{"formula": "baddeleyite (ZrO₂)", "case": "point defect Ni_Zr, charge +1, spin 1/2, about C1 symmetry, nucleus: Zr with 7 O at 2.04 to 2.42 Å, 2.42 Å from the atom with the most spin", "xc": "r2SCAN on HSE06 geometries", "remark": "hardly checked against measurements for such a metal; a lower, rearranged state exists; the isotropic part is numerically unsure by about 3 MHz; the isotropic part lacks core polarization; in a test radical the isotropic part was over 25% off the all-electron value", "⁹¹Zr isotropic hyperfine coupling constant [MHz]": 6.59}
{"formula": "ordered Hf₀.₅Zr₀.₅O₂", "sg": "Pc, monoclinic", "case": "(Al_Hf + N_O) complex, polar orthorhombic phase, Hf and Zr in alternate (001) planes, charge +1, spin 1/2, on the O site with 2 Hf and 1 Zr at a mean 2.11 Å, about C1 symmetry, nucleus: Zr with 7 O at 2.04 to 2.30 Å, 3.08 Å from the atom with the most spin", "xc": "DD-PBE0 on HSE06 geometries", "remark": "the isotropic part is numerically unsure by about 3 MHz; the isotropic part lacks core polarization", "⁹¹Zr isotropic hyperfine coupling constant [MHz]": -19.0}
{"formula": "zircon-type ZrSiO₄", "case": "point defect Y_Zr, charge 0, spin 1/2, about C1 symmetry, nucleus: Zr with 8 O at 2.06 to 2.31 Å, 2.13 Å from the atom with the most spin", "xc": "DD-PBE0 on HSE06 geometries", "remark": "the defect's images may have set the spin's place; the isotropic part is numerically unsure by about 3 MHz; the isotropic part lacks core polarization", "⁹¹Zr isotropic hyperfine coupling constant [MHz]": 11.0}
{"formula": "corundum (Al₂O₃)", "case": "(Ca_Al + Zr_Al) complex, charge +2, spin 1, about C1 symmetry, nucleus: Zr with 6 O at 2.00 to 2.10 Å, part of the defect, 5.35 Å from the atom with the most spin", "xc": "r2SCAN on HSE06 geometries", "remark": "the isotropic part is numerically unsure by about 3 MHz; the isotropic part lacks core polarization; in a test radical the isotropic part was over 25% off the all-electron value", "⁹¹Zr isotropic hyperfine coupling constant [MHz]": 0.21}
{"formula": "orthorhombic HfO₂", "sg": "Pca2₁, orthorhombic", "case": "(Si_Hf + Zr_Hf) complex, charge +1, spin 1/2, about C1 symmetry, nucleus: Zr with 7 O at 2.00 to 2.71 Å, part of the defect, 2.71 Å from the atom with the most spin", "xc": "HSE06", "remark": "the isotropic part is numerically unsure by about 3 MHz; the electron may be partly the host's own; the isotropic part lacks core polarization", "⁹¹Zr isotropic hyperfine coupling constant [MHz]": 2.36}
{"formula": "cubic Y2O3", "sg": "Ia-3", "case": "F on O's site next to Zr on Y's site, charge -1, spin 1/2, on the Y site with 6 O at a mean 2.28 Å, about C1 symmetry, nucleus: Zr with 5 O at 2.07 to 2.44 Å, part of the defect, 3.94 Å from the atom with the most spin", "xc": "PBEsol on HSE06 geometries", "remark": "hardly checked against measurements for such a metal; the isotropic part is numerically unsure by about 3 MHz; the isotropic part lacks core polarization", "⁹¹Zr isotropic hyperfine coupling constant [MHz]": 0.77}